Formula  Space group  Case  Theory  Remark  Result  experiment
orthorhombic Mg3ZnO4  Cmmm, orthorhombic  at 8 GPa  DD-r2SCANH  -  calculated smallest direct gap 7.323 eV  -
tetragonal Ag2GeMoN4  I-4, tetragonal  -  r2SCAN  -  hole effective mass (harmonic mean over directions) 1.139 mₑ  -
Ta2NbC3  Immm  -  PBEsol+DMFT  -  maximum PM-phase persistent d-shell moment 0.100 μB; largest equal-time local magnetic moment of any d shell 1.655 μB; m*/m_band 1.027  -
cubic TaIrSi  F-43m, cubic  -1.5% biaxial strain in the (001) plane  PBEsol  -  softest optical mode frequency at q = 0 (negative if unstable) 203.8 cm^-1; orientation-averaged phonon thermal conductivity at room temperature 50.73 W/m-K; in-plane (⊥ c) lattice thermal conductivity at room temperature 51.06 W/m-K; c-axis κ_lat at room temperature 50.07 W/m-K; average lattice thermal conductivity of the isotopically pure crystal at room temperature 51.35 W/m-K  -
rhombohedral SnCd4Se4Te  R3m, rhombohedral  -  rVV10  -  softest optical mode frequency at q = 0 (negative if unstable) 34.16 cm^-1  -
Ti6Nb4CoPd  I4/mmm  +1% biaxial strain in the (110) plane  MS0  -  electronic density of states near the Fermi level (within about 0.4 eV) 1.268 states/eV per atom; elastic strain energy 0.375 meV atom⁻¹; avg. in-plane stress (+ = tension) 0.805 GPa  -
cubic Cu7Si  Fm-3m, cubic  -0.5% uniaxial strain along [110]  r2SCAN+rVV10  -  electronic density of states near the Fermi level (within about 0.2 eV) 0.256 states/eV per atom; elastic strain energy 0.162 meV atom⁻¹; σ (uniaxial, tension positive) -0.948 GPa  -
hexagonal SrAu3Ag2  P6/mmm, hexagonal  -  SevenNet-0 (machine-learned potential)  without LO-TO splitting  highest Γ-point phonon frequency 165 cm^-1  -
hexagonal Rh3Sn  P63/mmc, hexagonal  on the lattice of Ni3Sn  PBEsol+DMFT  -  maximum PM-phase persistent d-shell moment 0.059 μB; largest equal-time local magnetic moment of any d shell 1.191 μB; m*/m_band 1.117  -
monoclinic PbGe2Si5  Cm, monoclinic  -  HISS  -  calculated bandgap energy 0.74 eV  -
MnTiO3-I  -  -  r2SCAN  -  magnetic moment 0.00 Bohr magnetons per atom  -
rutile SnO2  -  +3.6% uniaxial strain along [001], other dimensions held  r2SCANh  -  calculated bandgap energy 2.10 eV  unstrained SnO2 (P42/mnm): band gap 3.5 eV (approximate)